crystal  theory  result
solid solution of 30 mol% GaAs in GaP, Be-doped at a level of 10^18 cm⁻³, grown under hydrogen (10^−1 bar, 650 °C, anion share 0.57) and thermally annealed at 550 °C  VASP (PBEsol with hybrid band edges)  log10 of the holes per cm³ 17.92; acceptor level 0.0335 eV; log10 of the solubility per cm³ 18.87; supersaturation -0.311 eV
ZnTe (dopant: As, doping density: 10^17.5/cm³, growth: 320 °C at anion share 0)  VASP (PBEsol with hybrid band edges)  log10 of the holes per cm³ 17.41; acceptor level 0.0495 eV; log10 of the solubility per cm³ 17.17; supersaturation 0.0742 eV
arsenic-doped ZnTe with a dopant concentration of 10^18.06 cm⁻³, annealed at 500 °C after growth at 1000 °C, an anion share of 0.5 and a hydrogen partial pressure of 10^−1 bar  VASP (PBEsol with hybrid band edges)  log10 of the holes per cm³ 17.91; log10 of the compensating charge per cm³ 14.94; supersaturation -0.596 eV
WSe2 (dopant: Nb, doping density: 10^20.7/cm³, growth: 1100 °C at anion share 0.7)  VASP (PBEsol with hybrid band edges)  log10 of the holes per cm³ 20.70; acceptor level 0.139 eV; log10 of the solubility per cm³ 20.86; supersaturation -0.107 eV